## C₄H₆N₂O₄ (P-1, triclinic), at a pressure of 2 GPa
rVV10 results
remark: doubtful
conduction-band effective mass: 4.65 m_e

## C₆H₁₆CoN₁₀O₈ (P-1, triclinic), +3.6% equibiaxial strain in (001)
r²SCAN0 results
maximum site-projected spin moment: 2.797 μ_B

## Hf₃Pd₂Sn₃ (P-62m, hexagonal)
hybrid DFT (HSE06) results
formation energy: -0.59 eV/atom

## Ca3PSb (Pmmn), on the lattice of Sr3PSb
DD-r²SCANH results
calculated E_gap: 1.63 eV

## In₂AlSb₃ (Cmmm, orthorhombic)
DFT (r2SCAN) results
remark: doubtful: the cells may differ in a second way, such as a distortion that only some of them made, so their differences needn't come from the stated change
DOS within ~0.4 eV of EF: 0.516 states/eV per atom

## ScHfIrCo (F-43m, cubic), +2% equibiaxial strain in (110)
DFT-LDA results
total magnetic moment per atom: 0.08 Bohr magnetons per atom

## In₄Ga₂Se₅S (P3m1, trigonal), at a pressure of 4 GPa
r²SCAN+D3(BJ) results
hole eff. mass (directional harmonic avg.): 0.237 m_e

## TiRu3CN3 (P3m1)
RPA@r²SCAN results
formation energy: 0.15 eV/atom

## Au₄In₃Sb (Fmmm, orthorhombic)
MACE-MPA-0 (machine-learned potential) results
mean atomic volume: 23.9 Å3/atom

## CaScSn6 (P4/mmm)
TPSS results
DOS within ~0.2 eV of EF: 0.449 states/eV per atom

## TiCl₂ (Fmm2, orthorhombic), (010) biaxial strain, ε∥ = +1%, ε⊥ = 0
r²SCAN+D3(BJ) results
remark: doubtful
conduction-band effective mass: 1.26 m_e

## Au₅Cu₃ (I4mm, tetragonal), at a pressure of 4 GPa
EAM (force field) results
mean atomic volume: 14.4 Å3/atom